Calculations on Ta2Ir3Co3 (P-6m2) with GGA-PBEsol yield a volume of 13 A^3/atom.